Simulation summary

r2SCAN+rVV10 run on PrTlTe2 (R-3m) finished: atomic volume = 37 Å^3/atom
r2SCAN run on Ga2Co3Mn3(11-20) (R3m) finished: r2SCAN molecular adsorption energy of H2O = -0.53 eV